Simulation summary

HSE06 (relaxed in HSE06) run on N_O in low-density a-InGaZnO4 (5.53 g/cm³), O site originally coordinated by Zn (1.96 Å) and two In (2.05 and 2.07 Å) (remark: a learned potential made the glass; not checked against measurements, and a related check on crystals missed; one site in one model) finished: E_CBM - E(1-/0) = 0.60 eV, E(1-/0) - E_VBM = 1.81 eV